First-principles data

Formula; Symmetry; System; Theory; Result
K2InCuCl6; Fm-3m; -; MACE-MPA-0 (machine-learned potential); mean atomic volume 26.3 Å³/atom
Pd3Cd; P63/mmc, no. 194; -; r²SCAN; "unit cell dimension a 5.634 Å; lattice parameter c 4.630 Å; calculated density 11.26 g/cm^3; mean nearest-neighbour (NN) spacing 2.802 Å; average distance between Pd and its 12 nearest neighbours 2.822 Å"
USbAsO6; C2/m; 2 + 2 superlattice; rVV10; E_form -2.21 eV atom⁻¹
TiCrMo2C2N2; P3m1, no. 156; (1+1) SL; PET-OMat-S (machine-learned potential); "G_VRH 200.9 GPa; Hill Young's modulus E_H 498.0 GPa; highest phonon frequency at q = 0 for the cell used in the calculation 732.8 cm⁻¹; Poisson's ratio (Hill) 0.239; longitudinal sound speed in the polycrystalline material 8.915 km/s; polycrystalline transverse sound velocity 5.219 km/s"
KRbCu2C4; P4/mmm, no. 123; (1+1) SL; r²SCAN; directional harmonic mean hole mass ⟨1/m_h*⟩⁻¹ 1.005 m_0
SrCuGaN; P4/nmm, no. 129; -; r²SCAN; E_form -0.50 eV atom⁻¹
MnCo3Ga2; Cmmm, no. 65; -; LDA; "electronic density of states near the Fermi level (within about 0.4 eV) 0.715 states/eV per atom; spin polarisation near the Fermi level 36.89 %; largest single-site spin moment (m_max) 2.721 Bohr magnetons"
In2AlGaN3As; P3m1, no. 156; (1+1) SL; MACE-MPA-0 (machine-learned potential); mean atomic volume 16.1 Å³/atom